Simulation summary

| crystal | space group | method | ΔE = E(FM) − E(lowest order, noncollinear included) [meV per magnetic atom] |
|---|---|---|---|
| Cu5Mn | C2/m | r2SCAN | 0.0 |
| NiMnSi2 | P21 | r2SCAN | 29 |
| Ir3Ca5O12 | P-62m | r2SCAN | 9 |